DFT results

- bare TiN(100), surface Ti atom (bonded to 5 N, and to O and Al of the adsorbate; 0.1 Å below the adsorbate-free surface's top heavy atom) beside the adsorbed product of the step AlMe2(OiPr) → AlMe(OiPr)* + Me*, coverage 0.86 per nm²: RPBE ΔSCF on r2SCAN+rVV10 geometries (remark: its lab check passed, but had no case like this; the program warned about the relaxation's electronic state; the product may have lower forms) Ti 2p3/2 relative binding energy (substrate line set to zero) -0.24 eV